Crystal, Symmetry, System, Functional, Remark, Formation enthalpy [eV]
FeOsBaO6, No. 149, "neutral Fe self-interstitial (Fe_i), 27 atoms per supercell, pure elements as reference", r²SCAN, doubtful: the reference from which the result counts may be unsound, -0.92